Simulation summary

HSE06 run on Si dangling bond (backed by three O) with added H near the interface of SiO2 on Si(001) (model 4), 3.8 Å into the a-SiO₂ from interface 1 (remark: one site in one model; a lower structure may be missing; this method missed its lab check) finished: binding energy (positive if bound) relative to interstitial H 4.5 Å into the amorphous SiO2 (Fermi level at the VBM of Si) = 1.15 eV, binding energy (positive if bound) relative to interstitial H 4.5 Å into the amorphous SiO2 (Fermi level at mid-gap of Si) = 2.27 eV, binding energy (positive if bound) relative to interstitial H 4.5 Å into the amorphous SiO2 (Fermi level at the CBM of Si) = 3.40 eV